r²SCAN+rVV10 predicts that the reaction [C4H10O3P]* + Ru(chd)(CO)3 → [C4H10O3P]Ru(chd)(CO)2* + CO (Ru(chd)(CO)3 = tricarbonyl(1,3-cyclohexadiene)ruthenium) at a full inhibitor layer of butylphosphonic acid (bound by BuPO3H2 + OH* → PC4H10O3* + H2O; 0.7 per nm²) on methylated a-SiO₂ slab modeling SiOCH, bearing 2.8 Si-CH₃ groups and 1.4 OH groups per nm² (1.45 nm² cell) (remark: not checked against measurements; an unconfirmed saddle; one patch of a glass that a learned potential made; the slab may have a lower form) has a transition-state energy relative to the separated reactants of 1.91 eV and a surface reaction barrier starting from the adsorbed state of 2.59 eV. RPBE//r²SCAN+rVV10 predicts that the reaction RuCp2 → C10H9Ru* + H* (by C-H scission; RuCp2 = bis(cyclopentadienyl)ruthenium) on clean (110) surface of tungsten (1.13 nm² cell) (remark: r2SCAN+rVV10 missed its lab check on barriers; crowded by its periodic images) has a transition-state energy relative to the separated reactants of -0.45 eV. optB88-vdW//r²SCAN+rVV10 gives the reaction Hf(OiPr)4 → C12H27HfO4* + H* (by C-H scission; Hf(OiPr)4 = tetraisopropoxohafnium) at a full inhibitor layer of (dimethylamino)trimethylsilane (bound by SiMe3(NMe2) → SiC5H14N* + ½ H2; 1.9 per nm²), less one molecule per cell, on clean (0001) surface of ruthenium (1.57 nm² cell) (remark: not checked against measurements) a transition-state energy relative to the separated reactants of -1.11 eV, a surface reaction barrier starting from the adsorbed state of 0.85 eV, a ΔETS, inhibited minus uninhibited surface, each at its best site of 1.02 eV and a reaction energy with the products still adsorbed, referenced to the separated reactants of -1.86 eV. HSE06-D3(BJ)//r²SCAN+rVV10 gives the reaction N-H* + ZrCl4 → N-ZrCl3* + HCl (first ligand exchange) on β-phase Si₃N₄(0001) with surface group densities of 6.0 nm⁻² (NH₂) and 6.0 nm⁻² (NH) (1.50 nm² cell) (remark: r2SCAN+rVV10 missed its lab check on barriers; a higher saddle may lie on the way) a transition-state energy relative to the separated reactants of -0.65 eV and a reverse activation energy from an intermediate of 0.69 eV. optB88-vdW//r²SCAN+rVV10 gives the reaction aniline → NHPh* + H* (by N-H scission) on hydroxylated monoclinic HfO2(-111), with 2.3 terminal OH and 2.3 bridging OH per nm² (1.31 nm² cell) (remark: r2SCAN+rVV10 missed its lab check on barriers; the reference surface relaxed to a lower form; the surface rearranged as it relaxed) a transition-state energy relative to the separated reactants of -0.71 eV. optB88-vdW//r²SCAN+rVV10 gives the reaction Mo(PhEt)2 → Mo(PhEt)* + PhEt* (Mo(PhEt)2 = bis(ethylbenzene)molybdenum) at a full inhibitor layer of aniline (bound by aniline → C6H6N* + ½ H2; 2.6 per nm²) on clean (110) surface of molybdenum (1.54 nm² cell) (remark: not checked against measurements; a structure isn't fully relaxed; from a constrained structure, not a true saddle; its electronic state is in doubt; the inhibitors move aside, over an unknown barrier) a transition-state energy relative to the separated reactants of 5.11 eV and a ΔETS, inhibited minus uninhibited surface, each at its best site of 8.04 eV. optB88-vdW//r²SCAN+rVV10 predicts that the reaction O-H* + MoO2Cl2 → O-MoO2Cl* + HCl at a full inhibitor layer of 1,2-ethanedithiol (bound by ethanedithiol + OH* → C2H5S2* + H2O; 2.7 per nm²) on a-Al₂O₃ with a surface OH coverage of 7.2 per nm² (1.11 nm² cell) (remark: not checked against measurements; one patch of a glass that a learned potential made; the slab has a lower form) has a transition-state energy relative to the separated reactants of 0.39 eV, a surface reaction barrier starting from the adsorbed state of 1.49 eV, a reaction energy with the products still adsorbed, referenced to the separated reactants of 0.10 eV and a reaction energy from the separated reactants to the separated products of 0.17 eV.